Computed values

Task: estimate the HSE result for RbBiCl3F (Pmma).
Answer: calculated band gap 4.17 eV

Q: What does GGA-PBEsol give for Na3PtH4 (Pmmm)?
A: The calculated band gap is 0.00 eV.

Task: estimate the r²SCAN result for Ta4CoGe (I422).
Answer: calculated band gap 0.00 eV

Task: estimate the r2SCAN+rVV10 result for Tl2SnBr2F4 (C2/m).
Answer: calculated band gap 3.79 eV